First-principles data

Calculations on the band of the O-H stretch of hydrogen-bonded OH bonded to Si (the 4th highest in wavenumber of 4 such; one mode per cell) at the reacting site before the step Si-O-H* + HfCl4 → Si-O-HfCl3* + HCl (earlier: SiCl4 binds at O-H and loses Cl as HCl, then H2O replaces the grafted group's Cl with OH, releasing HCl (three times)) on α-cristobalite SiO2(101) with 4.9 single silanols per nm² (1.6 nm² cell) with DFT (PBEsol) (remark: such values missed their lab check in r2SCAN+rVV10) yield a harmonic frequency ω of 3056 cm-1. With rev-vdW-DF2, we obtain for the band of the Al-C stretch of CH3 bonded to Al (mixed with the skeletal bend at Al bonded to C and three O; rock of CH3 bonded to Al; one mode per cell) at the reacting site before the step O-AlMe(OiPr)* + H2O → O-Al(OH)(OiPr)* + CH4 (earlier: AlMe2(OiPr) monomer binds at O-H and loses Me as CH4) on a-InGaZnO₄ terminated by OH at an areal density of 6.9 nm⁻² (cell area 1.2 nm²) (remark: such values missed their lab check in r2SCAN+rVV10; one small patch, and a learned potential made the glass) a harmonic frequency ω of 665 cm-1. With r2SCAN meta-GGA, we obtain for Be on Ga's site in wurtzite GaN (P63mc) (charge -1, C3v symmetry, local vibrational mode: the highest of 2, 2-fold degenerate, in a phonon gap) (remark: its lab check passed, but had no case like this) a harmonic frequency ω of 477 cm-1. With rev-vdW-DF2, we obtain for the band of the antisymmetric deformation of CH3 bonded to Si (mixed with the umbrella of CH3 bonded to N; the higher in wavenumber of 2 such; 3 modes per cell) at the reacting site after the step SiMe3* → SiMe2* + Me* (earlier: SiMe3(NMe2) dissociates at its bond to NMe2) on bare (0001)-oriented Ru (cell area 1.0 nm²) (remark: such values missed their lab check in r2SCAN+rVV10; the product may have lower forms) a harmonic vibrational frequency (intensity-weighted average) of 1383 cm-1.